* tetragonal K₂SCl₄Br₂ (space group I4/m, No. 87): r2SCAN+D4 mean clamped-ion dielectric constant 3.831, direction-averaged n(0) 1.957
* B2CS (space group I-42d): PBEsol (remark: doubtful) mean clamped-ion dielectric constant 7.880, direction-averaged n(0) 2.807